Computed values

[BEEF-vdW on rev-vdW-DF2 geometries] bare (111)-oriented iridium surface, ordered monolayer of the carboxylic acid C12H24O3 (R-COOH → RCOO* + ½ H2, R = 11-hydroxyundecyl), 4.49 molecules per nm², 2 per cell (remark: this kind of calculation missed its lab check; such changes were mostly too negative): work function change upon coating = -2.14 eV
[rev-vdW-DF2] bare (0001)-oriented titanium surface, ordered monolayer of the carboxylic acid C7H6O2 (R-COOH → RCOO* + ½ H2, R = phenyl), 3.85 molecules per nm², 2 per cell (remark: this kind of calculation missed its lab check; r2SCAN+rVV10's magnetism here may be an artefact; such changes were mostly too negative; a carboxylate has bent over, and binds through its carbon too; without spin, though the layer may be magnetic): work function change upon coating = -1.39 eV
[BEEF-vdW on rev-vdW-DF2 geometries] H-passivated Ge(111) surface with one H per top-layer Ge, ordered monolayer of the alkyne C12H5F17 (Ge-H* + R-C≡CH → Ge-CH=CHR*, R = 1H,1H,2H,2H-perfluorodecyl), 3.61 molecules per nm², 2 per cell (remark: this kind of calculation missed its lab check; such changes were mostly too negative): work function change upon coating (vacuum level shift, no band bending) = 0.80 eV
[rev-vdW-DF2] bare (111)-oriented aluminum surface, ordered monolayer of the thiol C12H10S (R-SH → RS* + ½ H2, R = biphenyl-4-yl), 4.84 molecules per nm², 2 per cell (remark: this kind of calculation missed its lab check; such changes were mostly too negative; a thicker slab binds a little more weakly): work function change upon coating = -0.73 eV
[r2SCAN+rVV10 on rev-vdW-DF2 geometries] bare (110)-oriented NiAl surface, ordered monolayer of C6H6O (R-OH → RO* + ½ H2, R = phenyl), 3.46 molecules per nm², 2 per cell (remark: this kind of calculation missed its lab check; such changes were mostly too negative): work function change upon coating = -1.23 eV
[BEEF-vdW on rev-vdW-DF2 geometries] bare Ag(111), ordered monolayer of the phosphonic acid C12H27O3P (R-PO(OH)2 → RPO3H* + ½ H2, R = dodecyl), 3.97 molecules per nm², 2 per cell (remark: this kind of calculation missed its lab check; such changes were mostly too negative): work function change upon coating = -0.35 eV
[BEEF-vdW on rev-vdW-DF2 geometries] pristine m-WO3(001), ordered monolayer of the phosphonic acid C6H6F9O3P (R-PO(OH)2 → RPO3H* + H*, R = 1H,1H,2H,2H-perfluorohexyl, H* on a surface anion), 1.84 molecules per nm², 1 per cell (remark: this kind of calculation missed its lab check; such changes were mostly too negative; protons moved, so the layer isn't quite the equation's product): work function change upon coating (vacuum level shift, no band bending) = -0.49 eV
[r2SCAN+rVV10 on rev-vdW-DF2 geometries] bare CoSi2(111), ending in a Si-Co-Si trilayer, ordered monolayer of the phosphonic acid C8H19O3P (R-PO(OH)2 → RPO3H* + ½ H2, R = octyl), 3.28 molecules per nm², 2 per cell (remark: this kind of calculation missed its lab check; such changes were mostly too negative; includes a rearrangement of the surface): work function change upon coating = -2.50 eV